Computed values

According to DFT-PBEsol, monoclinic MgFe$_{2}$O$_{3}$ (space group C2/m) (remark: not the ground state) has a crystal density of 5.414 g cm⁻³, an average nearest-neighbor distance of 2.079 Å, a unit-cell parameter a of 5.019 Å, a lattice constant b of 8.999 Å, a c lattice constant of 2.953 Å and an angle between the a and c axes of the conventional cell of 122.2 °.
At the DFT-r2SCAN level, hexagonal BaMgOS (space group P6$_{3}$mc) shows a crystal density of 3.853 g cm⁻³, an average nearest-neighbor distance of 2.218 Å, a unit-cell parameter a of 4.121 Å, a c lattice constant of 12.29 Å and an average distance from the Mg site to its first coordination shell of 1.898 Å.
At the DFT-r2SCAN level, trigonal Pd$_{9}$MgZn$_{2}$ (space group P-3m1) shows a crystal density of 10.45 g cm⁻³, an average nearest-neighbor distance of 2.722 Å, a unit-cell parameter a of 5.507 Å, a c lattice constant of 6.731 Å, an average distance from Zn to its 12 nearest neighbors of 2.746 Å and an average distance from Mg to its 12 nearest neighbors of 2.764 Å.
According to DFT-HSE06, monoclinic magnesium chromate(VI) (space group P2$_{1}$/c) has a crystal density of 1.632 g cm⁻³, an average nearest-neighbor distance of 1.672 Å, a unit-cell parameter a of 5.822 Å, a lattice constant b of 9.916 Å, a c lattice constant of 11.47 Å and an angle between the a and c axes of the conventional cell of 120.4 °.